DFT results

1. interface of In0.125Al0.125Ga0.75As with Al0.0625Ga0.9375As0.1875P0.8125, strained to GaAs (001): HSE06 with spin–orbit coupling conduction-band edge of Al0.0625Ga0.9375As0.1875P0.8125 above that of In0.125Al0.125Ga0.75As 0.127 eV, valence-band edge of In0.125Al0.125Ga0.75As above that of Al0.0625Ga0.9375As0.1875P0.8125 0.249 eV, calculated E_g(In0.125Al0.125Ga0.75As) 1.28 eV, calculated E_g(Al0.0625Ga0.9375As0.1875P0.8125) 1.66 eV
2. 1L-WS2/1L-MoSe2: r2SCAN+rVV10 binding energy per unit area 17.5 meV/Å², interlayer distance d 3.50 Å, interface dipole barrier 0.0104 eV
3. orthorhombic ScSi (001)/orthorhombic Cu2SnTe3 (101) interface: r2SCAN+rVV10 work of separation 1.54 J m-2, shortest nearest-neighbor distance across the interface 2.30 Å, work function difference (ScSi minus Cu2SnTe3) -0.795 eV
4. rock-salt LiF (100)/perovskite PrScO3 (100) interface: r2SCAN+rVV10 with HSE06 band edges (remark: 4f levels left out) valence-band edge of LiF above that of PrScO3 -3.09 eV, conduction-band edge of LiF above that of PrScO3 2.69 eV
5. hexagonal Ti2AlC (0001)/cubic BaSnO3 (110) interface: r2SCAN+rVV10 shortest nearest-neighbor distance across the interface 1.96 Å, potential step due to the interface dipole 0.356 eV
6. cubic spinel ZnIn2O4: r²SCAN mean atomic volume 12.7 Å3/atom
7. interface of In0.1875Ga0.8125As0.6875Sb0.3125 with Al0.75Ga0.25As0.375Sb0.625, strained to InP (001): HSE06 with spin–orbit coupling conduction-band edge of Al0.75Ga0.25As0.375Sb0.625 above that of In0.1875Ga0.8125As0.6875Sb0.3125 0.739 eV, valence-band edge of In0.1875Ga0.8125As0.6875Sb0.3125 above that of Al0.75Ga0.25As0.375Sb0.625 0.102 eV, calculated E_g(In0.1875Ga0.8125As0.6875Sb0.3125) 0.569 eV, calculated E_g(Al0.75Ga0.25As0.375Sb0.625) 1.41 eV
8. tetragonal AgLaOS (001)/tetragonal AgGaS2 (101) interface: r2SCAN+rVV10 work of separation 1.19 J m-2, shortest nearest-neighbor distance across the interface 2.35 Å, potential step due to the interface dipole -1.01 eV